Simulation summary

Crystal  Theory  Result
hexagonal strontium(0001)/cubic cadmium selenide (110)  r2SCAN+rVV10  shortest film–substrate distance 2.87 Å; interface dipole Δ -1.65 eV
hexagonal magnesium(0001)/trigonal SrZn2As2(0001)  r2SCAN+rVV10  shortest film–substrate distance 2.68 Å; interface dipole Δ -0.491 eV
cubic YPd3(100)/trigonal CaZn2P2(0001)  r2SCAN+rVV10  shortest film–substrate distance 2.44 Å; interface dipole Δ 0.447 eV
orthorhombic scandium digermanide (010)/zircon-type tantalum borate (110)  r2SCAN+rVV10  shortest film–substrate distance 1.99 Å; interface dipole Δ -2.05 eV
fcc gold(100)/rhombohedral cuprous ferrite (01-12)  r2SCAN+rVV10  shortest film–substrate distance 2.67 Å; interface dipole Δ 0.231 eV
rhombohedral rhodium trifluoride (01-12)/trigonal aluminum phosphate (10-10)  r2SCAN+rVV10  shortest film–substrate distance 1.73 Å
P63/mmc La(0001) on F-43m AlAs(110)  r2SCAN+rVV10  shortest film–substrate distance 2.99 Å; interface dipole Δ -1.04 eV
orthorhombic V2B3(010)/tetragonal Ba2HfS4(001)  r2SCAN+rVV10  shortest film–substrate distance 2.51 Å; interface dipole Δ 0.974 eV
cubic ScPt3(110)/tetragonal zinc tin phosphide (110)  r2SCAN+rVV10  shortest film–substrate distance 2.25 Å; interface dipole Δ -0.0386 eV
hexagonal PtSb(10-10)/tetragonal digallium pentatelluride (101)  r2SCAN+rVV10  shortest film–substrate distance 2.64 Å; interface dipole Δ -0.143 eV
Fm-3m NdSe(100) on I4/mcm KN3(001)  r2SCAN+rVV10  shortest film–substrate distance 2.73 Å; interface dipole Δ 0.146 eV
tetragonal SrGa4(112)/cubic cesium auride (110)  r2SCAN+rVV10  shortest film–substrate distance 2.55 Å; interface dipole Δ 1.61 eV